Task: estimate the optB88-vdW//rev-vdW-DF2 result for the reaction CH3NC(CH3)(O)NCH3* → CH3NC(CH3)O* + CH3N* on Ru(10-15) (remark: the same calculation in rev-vdW-DF2 missed its lab check).
Answer: activation barrier from the adsorbed reactant 0.49 eV

Task: estimate the RPBE//rev-vdW-DF2 result for the elementary step CH₃OH* → CH₃* + OH* over the Si termination of hexagonal MoSi₂(101̄1) (remark: a structure isn't fully relaxed).
Answer: activation barrier from the adsorbed reactant 0.96 eV and energy of the transition state relative to the gas-phase reactant 0.91 eV

Q: What does RPBE//rev-vdW-DF2 give for CH₃C(O)CHCHCHCH(a) → CH₂C(O)CHCHCHCH(a) + H(a) on the Ir(211) facet?
A: The activation barrier from the adsorbed reactant is 0.71 eV.

Task: estimate the r²SCAN+rVV10//rev-vdW-DF2 result for BF* dissociation to B* and F* on the Rh(211) surface (remark: the same calculation in rev-vdW-DF2 missed its lab check; the slab's lower magnetic state isn't used).
Answer: activation barrier from the adsorbed reactant 1.61 eV